{"formula": "the gas-phase dissociation Pt(MeCp)Me → PtMe + MeCp", "xc": "B2GP-PLYP-D3(BJ)//ωB97X-D3(BJ)", "remark": "not checked against measurements; a ground state's spin is unsure", "D_0 [eV]": 2.73}
{"formula": "HfO2/nitrided SiO2/Si(001)", "case": "Si atom (bonded to 4 O at 1.60 to 1.64 Å; 2.4 Å into the amorphous SiO2 from the SiO2/HfO2 interface nearest the channel's lower face) in a stack", "xc": "PBEsol ΔSCF on HSE06 geometries", "remark": "atoms' shifts narrowly missed their lab check; one small model of the interface; the frozen core made Si's shifts 12% too large in test molecules; includes this model's interface dipole", "ΔBE(Si 2p) vs. the mean in the Si interior [eV]": 3.15, "Si 2p binding energy shift without final-state screening, measured from the average line inside the silicon [eV]": 1.08, "final-state part of the Si 2p CLS (vs. Si interior mean) [eV]": 2.07}
{"formula": "methylated a-SiO2 (SiOCH model) with 2.8 Si-CH3 and 1.4 OH per nm²", "case": "reaction O-H* + HfCl4 → O-HfCl3* + HCl at a full inhibitor layer of bis(dimethylamino)dimethylsilane (bound by SiMe2(NMe2)2 + H* → SiC4H12N* + C2H7N; 0.7 per nm²), supercell area 1.45 nm², p_gas = 10 Pa", "xc": "transition-state theory on r2SCAN+rVV10", "remark": "not checked against measurements; one patch of a glass that a learned potential made; the slab may have a lower form; with estimated vibrations", "Arrhenius activation energy of the surface reaction starting from the adsorbed state at 250 °C [eV]": 0.55, "log10(A / s⁻¹) for the reaction from the adsorbed state at 250 °C": 12.6, "log k (base 10, k in s⁻¹) for the surface reaction from the adsorbed state at 250 °C": 7.3, "log10 of the rate constant of the reverse reaction in s⁻¹ at 250 °C": 9.6, "Arrhenius activation energy for desorption of the gaseous product at 250 °C [eV]": 0.27, "log₁₀ of the Arrhenius prefactor for desorption of the gaseous reaction product, in s⁻¹, at 250 °C": 14.0}
{"formula": "lutetium-doped wurtzite GaN (16.7% of cation sites)", "case": "(0001) film, biaxial strain ε = -2%, one quasi-random cation arrangement in a Ga40Lu8N48 cell", "xc": "r2SCAN meta-GGA", "remark": "not checked against measurements", "k_t^2 [%]": 1.6}
{"formula": "a shorted capacitor of wurtzite GaN (0001) between Ti-ended TiC(111) electrodes", "case": "8 cation planes thick, rock-salt TiC strained to fit the film, abrupt single-domain model", "xc": "PBEsol on r2SCAN+rVV10 geometries", "remark": "not checked against measurements; a band edge is near the Fermi level in r2SCAN+rVV10, so carriers may spill into the film", "internal electric field along the film normal (positive along the polarization) [MV/cm]": 4.4}
{"formula": "CH3O on Mo(110)", "xc": "rev-vdW-DF2", "net QTAIM charge on the adsorbate [e]": -0.62, "adsorption-induced work function change at a coverage of one adsorbate per 1.12 nm² [eV]": -0.48, "ω_max of the adsorbate (harmonic) [1/cm]": 3017}
{"formula": "AlCl2 on the Al/Ir-terminated (110) surface of IrAl", "xc": "rev-vdW-DF2", "nearest surface Ir distance from adsorbate Al [Å]": 2.53, "shortest bond from adsorbate Al to surface Al [Å]": 2.82, "nearest surface Al distance from adsorbate Cl [Å]": 2.58, "longest Al–Cl bond in the adsorbed species [Å]": 2.23}
{"formula": "MoF3* → MoF2* + F* on the Si-terminated (10-11) surface of hexagonal MoSi2", "xc": "optB88-vdW//rev-vdW-DF2", "remark": "the same calculation in rev-vdW-DF2 missed its lab check; the surface itself rearranges; a bond is so stretched that an adsorbate may be little more than its pieces; the saddle has no imaginary mode on a rigid slab; the barrier may be too low, as DFT didn't follow the whole path; the barrier may be far too high, as the path may not begin at the reactant's lowest pose; the path may not begin at the reactant's pose", "activation energy from the adsorbed reactant [eV]": 0.85}
{"formula": "Si2N2O", "sg": "Cmc21", "case": "Cr on Si's site, in its lowest form at each charge", "xc": "r2SCAN meta-GGA", "remark": "the supercell may bias an open shell's anisotropy; not checked against measurements", "slope of defect formation energy vs. (001) biaxial tensile strain, charge state -2, Fermi level at VBM [meV/%]": -256, "strain derivative of the defect formation energy under uniaxial tension along [100], charge state -2, Fermi level at the VBM [meV/%]": -137}
{"formula": "H_i in a-In-Ga-Zn-O (In:Ga:Zn = 4:1:1)", "case": "charge state q = +1, hydroxyl with r(O–In) = 2.16, 2.23, 2.51 Å and r(H···O) = 1.83 Å to the next O", "xc": "r2SCAN meta-GGA", "remark": "a learned potential made the glass; this method's wavenumbers just missed their lab check", "O-H stretching frequency in the harmonic approximation [1/cm]": 3287, "r(O–H) [Å]": 0.988, "net charge on H by Bader partitioning [e]": 0.62}
{"formula": "Zn(CH3)2 + Si2H6 → ZnH(CH3) + CH3SiH2SiH3 (gas-phase ligand exchange)", "xc": "ωB97M-V//ωB97X-D3(BJ)", "remark": "not checked against measurements", "enthalpic barrier at 298 K from infinitely separated reactants along the singlet reaction path [kJ mol⁻¹]": 141.3}
{"formula": "Au", "sg": "Fm-3m", "case": "jump of one solute Hf atom into a neighboring Au vacancy, 2.92 Å jump with fractional vector 0, 0.5, 0.5", "xc": "RPBE + a wind-force scattering model", "remark": "the same calculation in r2SCAN missed its lab check; may depend on the cell's size", "electron-wind coefficient K = Z*_wind ρ for current along the jump (negative for a push along the electron flow) [μΩ cm]": -252}
{"formula": "clean (0001) surface of ruthenium", "case": "reaction RuO4 → RuO3* + O* at a full inhibitor layer of N,N-dimethylaniline (bound by PhNMe2 → C8H10N* + ½ H2; 1.9 per nm²), in-plane cell area 1.57 nm²", "xc": "optB88-vdW//r2SCAN+rVV10", "remark": "not checked against measurements; its electronic state is in doubt; other bonds change too; the inhibitors move aside, over an unknown barrier", "reaction energy to the adsorbed products, relative to the separated reactants [eV]": -3.74}
{"formula": "fully strained Al0.25Ga0.75N on GaN(0001)", "case": "interface 1, between Ga-face (0001) GaN and Al0.25Ga0.75N", "xc": "TASK", "remark": "the alloy is an ordered stand-in; not checked against measurements", "conduction band offset (CBM of Al0.25Ga0.75N less that of GaN) [eV]": 0.34}
{"formula": "gadolinium-doped TiO2 anatase (2 Gd in place of titanium and 1 vacant oxygen site in 16 formula units)", "case": "relaxed to zero stress, lowest-energy configuration sampled", "xc": "HSE06 on r2SCAN+rVV10 geometries", "remark": "the same calculation in r2SCAN+rVV10 missed its lab check; the rutile cell is partly reconstructed; the rutile cell can't hold a distortion that may lower it; the anatase cell is probably only metastable; these methods wrongly put other TiO2 phases below rutile", "total energy with respect to the rutile phase [meV per formula unit]": -85.8}
{"formula": "the reaction AlH2(N(CH3)3)* → AlH2* + N(CH3)3* on Ir(111)", "xc": "rev-vdW-DF2", "Al-N bond length in the transition state (breaking bond) [Å]": 3.37, "ν‡ (magnitude of the imaginary frequency, fixed slab) [1/cm]": 75, "net QTAIM charge on the adsorbate in the transition state [e]": 1.11, "ZPE(TS) − ZPE(reactant state) [eV]": -0.11}
{"formula": "hexagonal TlTi2C", "sg": "P63/mmc", "case": "cell and coordinates from the r²SCAN meta-GGA", "xc": "LAK", "ballistic-limit conductance per cross-sectional area, current crossing the (0001) plane [×10¹⁵ S/m²]": 0.157, "ballistic-limit conductance per cross-sectional area, current crossing the (10-10) plane [×10¹⁵ S/m²]": 0.444, "ballistic-limit conductance per cross-sectional area, current crossing the (11-20) plane [×10¹⁵ S/m²]": 0.425, "ballistic-limit conductance per cross-sectional area, current crossing the (10-11) plane [×10¹⁵ S/m²]": 0.438}
{"formula": "an O vacancy near the interface of amorphous HfO2 on amorphous In3GaZn2O8", "case": "4.4 Å into the amorphous HfO2 from interface 1, at a site bonded to 3 Hf", "xc": "HSE06 hybrid DFT", "remark": "one site in one model; one charge is only metastable; the glass itself may hold the carrier; this method missed its lab check", "E(+1/0) − E_V, with E_V of amorphous In3GaZn2O8 [eV]": 3.08, "trap depth below the conduction band of amorphous In3GaZn2O8, +1/0 transition [eV]": -0.82, "E(+1/0) − E_V, with E_V of amorphous HfO2 [eV]": 3.54, "trap depth below the conduction band of amorphous HfO2, +1/0 transition [eV]": 2.01}
{"formula": "β-Ga2O3", "sg": "C2/m", "case": "substitutional Hg impurity at the Ga site (Hg_Ga), 6-coordinate Ga site, mean Ga–O bond length 2.00 Å, spin-only moments 1 μB (charge 0) and 0 μB (charge -1)", "xc": "DD-r2SCAN", "remark": "such values missed their lab check", "spectral width of the emission at T = 0 K (e⁻ capture, initial q = 0) [eV]": 0.51}
{"formula": "a-In-Zn-O (cation ratio In:Zn = 1:3)", "case": "O atom (neighbours Zn at 1.99 Å (which has 5 O), Zn at 2.04 Å (4 O), Zn at 2.08 Å (4 O), In at 2.19 Å (6 O)), quenched structure 4, no defects, broadening of 1 eV, energy axis shifted so the ZnO peak matches experiment", "xc": "r2SCAN with a full core hole", "remark": "not checked against measurements; a learned potential made the glass", "oxygen K-edge photoabsorption cross section at peak 1 of 3 [Mb]": 0.96, "O K-edge absorption cross section at the 2nd of 3 peaks [Mb]": 0.88, "O K-edge NEXAFS cross section at the 3rd of 3 maxima [Mb]": 0.49}
{"formula": "antipolar orthorhombic (Pbca) Hf0.5Zr0.5O2 with Ce on 9.38% of the cation sites", "case": "stress-free, one quasi-random Zr15Hf14Ce3O64 cell", "xc": "DFT-LDA", "remark": "not checked against measurements", "calculated energy band gap (counting any defect levels) [eV]": 2.24}
{"formula": "cerium-doped ZrO2 in the polar Pca2_1 phase, Ce on 6.25% of cation sites", "case": "(111) film, biaxial strain ε = +3%, one quasi-random cation arrangement in a Zr30Ce2O64 cell", "xc": "DFT-LDA", "remark": "not checked against measurements", "⟨ε^S⟩, static relative permittivity": 32.6, "static relative permittivity ε_r along the film normal at constant strain": 33.3, "direction-averaged optical permittivity": 5.64, "static dielectric constant along the long a axis at fixed strain": 24.0, "ε_22^S (static)": 33.7, "ε_33^S (static, polar axis c)": 40.2}
{"formula": "wurtzite GaN", "sg": "P63mc", "case": "Cu on Ga's site, charge +1, spin 3/2, about C3v symmetry, nucleus: N with 1 Cu at 1.96 Å and 3 Ga at 1.97 to 1.98 Å, 1.96 Å from the atom with the most spin, mean of 3 alike", "xc": "HSE06 hybrid DFT", "smallest-magnitude principal value of the ¹⁴N hyperfine tensor [MHz]": 3.55, "¹⁴N principal hyperfine coupling constant (middle by magnitude) [MHz]": 3.91, "principal ¹⁴N hyperfine coupling constant of largest magnitude [MHz]": 20.5, "core-polarization contribution to the ¹⁴N isotropic hyperfine coupling constant [MHz]": -7.42}
{"formula": "monoclinic HfO2", "sg": "P21/c", "case": "substitutional Ni impurity at the Hf site (Ni_Hf), charge -2, spin 1, about C1 symmetry, nucleus: Hf with 7 O at 1.97 to 2.28 Å, 3.78 Å from the atom with the most spin", "xc": "DD-PBE0 on HSE06 geometries", "integrated spin magnetization in the atom's Voronoi volume [electrons]": 0.004}
{"formula": "copper (100) surface, bare before adsorption, with 7.9 × 10¹⁴ Cl atoms/cm² adsorbed", "case": "removal of one surface atom as Cu(g), 1.01 nm² slab cell", "xc": "RPBE//r2SCAN+rVV10", "remark": "not checked against measurements; an upper bound", "E_removal (easiest site found, any ligands from the surface) [eV]": 3.07}
{"formula": "β-Si3N4(10-10) after adsorption of 9.1 chlorine atoms per nm² on the clean surface", "case": "removal of one surface atom as SiCl4(g), 1.32 nm² slab cell", "xc": "r2SCAN+rVV10", "remark": "not checked against measurements; a rebuilt layer, which a real surface needn't reach; an upper bound", "E_removal (easiest site found, any ligands from the surface) [eV]": 4.71}
{"formula": "ionizing collision of an electron with a free SnCl3Br molecule producing SnCl3 + Br⁺ + 2e", "xc": "CCSD(T)//ωB97X-D3(BJ)", "remark": "not checked against measurements", "0 K thermochemical threshold energy [eV]": 14.73}
{"formula": "bare cubic TaN(100), distorted", "case": "Si atom (bonded to 3 C and Cl) of intact adsorbed SiMe3Cl, coverage 0.65 per nm²", "xc": "r2SCAN on r2SCAN+rVV10 geometries", "remark": "the thin slab distorts; the surface is metastable, as it has a lower form; at best metastable, as a reacted form is lower; the hole is probably overscreened in this small cell", "Q_Bader of Si (final state, incl. core-hole charge) [e]": 1.70, "change in adsorbate Bader electron population from the ground state to the core-hole state (overestimates electron transfer)": 0.76}
{"formula": "bare (110) face of RuAl", "case": "F atom (in F5Mo; bonded to Mo, and to Al of the surface; F-Mo 2.06 Å, F-surface Al 1.84 Å) of reacted MoF6 (split into F5Mo (on Al and Ru) and F (on Al and Ru)), areal coverage of 1.00 per square nanometer", "xc": "RPBE ΔSCF on r2SCAN+rVV10 geometries", "remark": "its lab check passed, but had no case like this; other products may be lower", "F 1s binding energy (referenced to the Fermi level, calibrated to one measured line) [eV]": 684.98}
{"formula": "gaseous Ir(dmae)⁻", "case": "quartet, anion of: (2-dimethylaminoethoxo)iridium", "xc": "PBE0-D3(BJ)//ωB97X-D3(BJ)", "remark": "a ground state's spin is unsure", "ΔE_elec (doublet − quartet) [eV]": 0.16}
{"formula": "monoclinic ZrO2", "sg": "P21/c", "case": "Pt interstitial (Pt_i)", "xc": "G0W0@r2SCAN + r2SCAN relaxation energies", "remark": "a lower state may be missing; spin-orbit coupling matters here, and is left out; less sure for a partly filled d or f shell; an unsure finite-size correction; the host's gap may be too narrow; not converged with the cell's size; not checked against measurements", "transition level ε(2+/3+) measured from the VBM [eV]": 0.48}
{"formula": "H_i in a-In-Ga-Zn-O (In:Ga:Zn = 2:3:1)", "case": "sample mean, E_F at the conduction-band edge, referenced to ½H2", "xc": "DD-PBE0", "remark": "a learned potential made the glass; not checked against measurements", "defect formation energy at the lowest-energy site, q = +1 [eV]": -0.62, "energy of formation at the most favourable site (charge -1, only the hydride included at -1) [eV]": 0.13}